Computed values

compound  symmetry  method  bulk modulus [GPa]
B4La5N9  Pbcm, orthorhombic  r²SCAN  133
GaNi6Sn  P4/mmm, tetragonal  r²SCAN  193
La3MgAg4  P4/mmm  r²SCAN  54
S14Si2Y6Zn  P3, trigonal  r²SCAN  71